Computed values

[ωB97M-V/C-PCM//B3LYP-D4] the aqueous oxidation of the Si-H bond of Si(OSiH3)3-H (a cluster model of silicon's native oxide) by Br2, 3 further explicit waters, etchant at 1 mol/L, one-step oxidation (remark: this method missed its lab check; the change with temperature is unreliable): log10 of the Eyring rate constant per bond (s⁻¹) at 80 °C and 1 M etchant = 1.3
[LAK on r2SCAN geometries] amorphous Ga-Zn oxide (Ga:Zn = 5:1), O atom (bonded to 2 Ga and 2 Zn at 1.90 to 2.10 Å), defect-free, quenched sample 8 (remark: such values missed their lab check; a learned potential made the glass): ¹⁷O quadrupole coupling C_Q (eQV_zz/h) = 2.08 MHz
[GGA-PBEsol] oxygen interfacial diffusion at the coincidence-lattice interface of Mo(110) against Ru(0001), near-coincidence match 15:16, rotated through 24.7°, Ru layer strained in plane by 3% and 0.9% (remark: the same calculation in r2SCAN missed its lab check; an idealized interface): segregation energy relative to the most stable site in bulk Mo (negative = favourable) = -1.03 eV
[r2SCAN meta-GGA] Ti2N [P4_2/mnm], B interstitial defect (B_i), ground-state configuration, B adjacent to 6 Ti and 2 N: smallest ħω of the three localized B modes in a rigid host lattice = 54 meV, B vibrational energy ħω (middle of three modes, frozen host lattice) = 77 meV, energy of the highest of the three local vibrational modes of B in a frozen host lattice = 99 meV
[r2SCAN meta-GGA] amorphous In-Zn oxide (In:Zn = 1:3), O atom (bonded to 4 Zn; 3.05 Å from the defect) at an O vacancy (charge 0; the missing O was bonded to 1 In and 3 Zn; nearest metals Zn at 1.6 Å, Zn at 1.8 Å, Zn at 1.8 Å, In at 2.6 Å and Zn at 3.1 Å) (remark: not checked against measurements; a learned potential made the glass; with the core hole its sign may differ): initial-state O 1s core-level binding energy shift relative to the O average in the defect-free film = -0.20 eV, change in the atom's initial-state O 1s binding energy on introducing the defect = 0.00 eV
[PBE0-D3(BJ)/SMD//B3LYP-D4] aqueous-phase rupture of the Si–Ge linkage in Si(OH)3-GeH3, a cluster mimicking SiGe, by HF2⁻ in the presence of NH4⁺, microsolvated by 3 additional H2O, c(preassociated etchant) = 1 mol/L, associative path (remark: this method missed its lab check; ωB97M-V's barriers for Ge and SiGe are far above those from measured etch rates): maximum Gibbs energy rise from the reactants or any minimum to a later transition state at 25 °C = 44.8 kJ mol⁻¹, log10 of the Eyring rate constant per bond (s⁻¹) at 25 °C and 1 M preassociated etchant = 4.9
[PBEsol ΔSCF on r2SCAN+rVV10 geometries] bare Ge(100), with buckled dimers (p(2×2)), C atom (in C2H5; bonded to 2 H and C, and to Ge of the surface) of reacted GaEt3 (split into C4H10Ga (on Ge) and C2H5 (on Ge)), coverage 0.78 per nm² (remark: its lab check passed, but had no case like this; other products may be lower): binding energy E_b of the carbon 1s level with respect to the vacuum level of the surface without adsorbates (calibrated to one measured line) = 288.77 eV
[PBEsol ΔSCF on r2SCAN+rVV10 geometries] adsorbate-free wurtzite-type ZnO(10-10), N atom (in C6H18N3Sn; bonded to 2 C and Sn, and to Zn of the surface; one of 2 alike) of the adsorbed product of the step Sn(NMe2)4 → Sn(NMe2)3* + NMe2*, adsorbate coverage of 0.75 per nm² (remark: not checked against measurements; the product may have lower forms): ΔBE(N 1s) relative to N bound to 2 C and Sn in TDMASn vapor = 0.59 eV